Calculated properties

1. La2AuGa7 [P-4m2], neutral Ga-on-La antisite, 30-atom cell: HSE06 density of states within about 0.4 eV of the Fermi level 0.256 states/eV per atom
2. PdPtGe [P6₃mc, hexagonal], neutral Pt interstitial, 36-atom cell: r²SCAN density of states within about 0.4 eV of the Fermi level 0.335 states/eV per atom
3. BaRhCu2 [R3m], (11-20) surface, 4.3 Å film: HSEsol+SOC work function 3.28 eV
4. NiBi3 [Pnma], (010) surface, 10.2 Å film: HISS work function 4.28 eV
5. (110) Sr₄AuGa surface [P4/mmm, tetragonal], 5.4 Å film: r²SCAN surface energy 0.47 J/m²
6. (101) Pt₄Sn surface [I4/m, tetragonal], 10.2 Å film: r2SCAN+SOC (remark: doubtful: it includes the strain energy of another functional's geometry) surface energy 1.50 J/m²
7. NbPdZn₂, film, in (110) orientation,, about 8 Å thick (on the ordered crystal's own axes), with Ti for the outermost Nb: r²SCAN (remark: doubtful) work function 4.22 eV
8. V2IrTe6 [C2/m]: PBEsol+DMFT largest lasting moment of a d shell in the paramagnet 1.795 μB, largest instantaneous moment of a d shell 2.437 μB, mass enhancement of the quasiparticles 3.643
9. Co₅NiCu₂ [Pmm2, orthorhombic]: r²SCAN density of states within about 0.4 eV of the Fermi level 0.839 states/eV per atom, spin polarisation near the Fermi level -66.03 %, largest spin moment on one atom 1.954 μB
10. Mg2GaGe [P21/m], (010) surface, 6.0 Å film: r²SCAN density of states within about 0.2 eV of the Fermi level 0.295 states/eV per atom
11. RbNiInCl6 [P312], (11-20) surface, 6.3 Å film: PBEsol electron affinity 5.56 eV
12. GaAlS₂Se [Cm, monoclinic]: HISS calculated smallest direct gap 3.606 eV, hole mass (harmonic mean over directions) 0.956 m_e
13. (110) fluorite PaO₂ surface, 5.7 Å film: PBEsol surface energy 1.55 J/m²
14. BaSc2Ni9 [R-3m]: SevenNet-l3i5 (machine-learned potential) formation energy -0.23 eV per atom
15. Ga₂BP₃ [Cm, monoclinic], Zn incorporated on the B sublattice, 1 in 6: PBEsol calculated widest gap near the Fermi level 0.873 eV, calculated gap between filled and empty levels 0.000 eV
16. (110) Ti₄NiZn surface [P4/mmm, tetragonal], 4.2 Å film: HSE06 (remark: doubtful: it includes the strain energy of another functional's geometry) surface energy 1.99 J/m²
17. Cs₂LiCrBr₆ [P3̄m1, trigonal]: HSE06 calculated band gap 2.86 eV
18. Ag2Zn2TeO6 [C2/m], Ga substituting for Zn, 1 in 8: r²SCAN calculated widest gap near the Fermi level 0.950 eV, calculated gap between filled and empty levels 0.000 eV
19. Y₃AuAl₃Ge₂ [P31m, trigonal], Sr incorporated on the Y sublattice, 1 in 9: r2SCAN+D3(BJ)-ATM substitution energy 0.90 eV
20. Ca₂CrNbO₆ [P2₁/c, monoclinic], neutral missing Nb atom, 40-atom cell: r2SCAN+rVV10 (remark: not the ground state) net spin moment of the cell 7 μB, largest spin moment on one atom 1.704 μB
21. SrSi2-type BaSi₂, Ga incorporated on the Si sublattice, 1 in 16: MACE-MPA-0+D3(BJ) (machine-learned potential) substitution energy -0.15 eV
22. L10 NiFe: r²SCAN density of states within about 0.4 eV of the Fermi level 0.613 states/eV per atom, spin polarisation near the Fermi level -58.11 %, largest spin moment on one atom 2.962 μB; vs lab value: Fe0.5Ni0.5 (alloy, Fm-3m): ordered moment 2.54 μB (single crystal, for Fe, 300 K, disordered, neutron scattering)
23. Mn₂IrNi₃Ga₂ [P4̄m2, tetragonal], Au incorporated on the Ni sublattice (site 2 of 3), 1 in 12: optPBE-vdW density of states within about 0.4 eV of the Fermi level 0.579 states/eV per atom, spin polarisation near the Fermi level 12.11 %, net spin moment of the cell 31.49 μB, largest spin moment on one atom 3.277 μB
24. (100) Na₄GaI₅ surface [C2/m, monoclinic], 19.7 Å film: HISS calculated smallest direct gap 3.952 eV
25. TiCu₂Al [P4mm, tetragonal]: r²SCAN density of states within about 0.4 eV of the Fermi level 0.425 states/eV per atom
26. Ta₈W [I4/mmm, tetragonal]: PET-OMAD-S (machine-learned potential) volume 17.4 Å³ per atom
27. Nb3Rh [Fm-3m]: HSE06 calculated band gap 0.00 eV; vs lab value: Nb3Rh (A15, Pm-3n): band gap 0 eV (a metal, no gap)
28. (100) Li₂BaGeO₄ surface [I4̄2m, tetragonal], 5.4 Å film: HSE06 calculated smallest direct gap 4.274 eV
29. BiAs₃ [R3̄m, rhombohedral]: HSE06 density of states within about 0.2 eV of the Fermi level 0.071 states/eV per atom
30. Ca2MnN3 [P-1], (001) surface, 11.5 Å film: r²SCAN electron affinity 3.04 eV
31. Ga₃Al₂N₂As₃ [Cm, monoclinic]: HSE12s calculated gap between filled and empty levels 0.000 eV
32. GaAlBP₃ [P3m1, trigonal], Ge incorporated on the B sublattice (site 1 of 2), 1 in 6: HSE06 calculated widest gap near the Fermi level 0.342 eV, calculated gap between filled and empty levels 0.000 eV